First-principles data

GGA-PBEsol run on rhombohedral Al1 Bi1 Cl6 in R-3 (remark: doubtful: two programs disagree under PBEsol) finished: optical extinction coefficient at a wavelength of 193 nm = 0.870
GGA-PBEsol run on hexagonal Au6 In1 Sn1 in P-6m2 finished: optical extinction coefficient at a wavelength of 193 nm = 1.747
GGA-PBEsol run on tetragonal Be4 Hg1 Te5 in I-4m2 finished: optical extinction coefficient at a wavelength of 193 nm = 2.617
GGA-PBEsol run on rhombohedral ordered LaAl0.5In0.5O3 in R-3 finished: optical extinction coefficient at a wavelength of 193 nm = 0.975
GGA-PBEsol run on orthorhombic B2 O4 Sr1 in Cccm finished: optical extinction coefficient at a wavelength of 193 nm = 0.048
rVV10 run on rhombohedral Br1 H1 S1 Ti1 in R3m finished: optical extinction coefficient at a wavelength of 193 nm = 1.381
GAM run on monoclinic As1 Li1 S1 Se1 in Cm finished: optical extinction coefficient at a wavelength of 193 nm = 1.418
GGA-PBEsol run on monoclinic Li8 O16 S1 Se3 in P2 finished: optical extinction coefficient at a wavelength of 193 nm = 0.416
rev-vdW-DF2 run on trigonal As1 Br1 Se1 in P3m1 finished: optical extinction coefficient at a wavelength of 193 nm = 1.493
GGA-PBEsol run on monoclinic Ag2 Cd1 S2 Se2 Si1 in C2 finished: optical extinction coefficient at a wavelength of 193 nm = 1.822
r²SCAN run on hexagonal Ba1 O3 Rh1 in P6_3/mmc (remark: doubtful: two programs disagree under PBEsol) finished: optical extinction coefficient at a wavelength of 193 nm = 1.141
GGA-PBEsol run on triclinic O6 Sb1 Sr1 V1 in P-1, P-1 ordered phase, 67% dissimilar pairs (remark: doubtful: two programs disagree under PBEsol) finished: optical extinction coefficient at a wavelength of 193 nm = 1.071
GGA-PBEsol run on orthorhombic F8 Nb1 Tl1 in Amm2 (remark: doubtful: two programs disagree under PBEsol) finished: optical extinction coefficient at a wavelength of 193 nm = 1.104
r²SCAN run on cubic Ba1 Hg1 K1 Sb1 in F-43m (remark: doubtful: two programs disagree under PBEsol) finished: optical extinction coefficient at a wavelength of 193 nm = 2.072
GGA-PBEsol run on tetragonal Ag1 F4 Y1 in P4/mmm finished: optical extinction coefficient at a wavelength of 193 nm = 0.266
GGA-PBEsol run on tetragonal Bi2 Mg1 O6 in P4_2/mnm, biaxially strained by +2% in the (001) plane (remark: doubtful: two programs disagree under PBEsol) finished: optical extinction coefficient at a wavelength of 193 nm = 0.832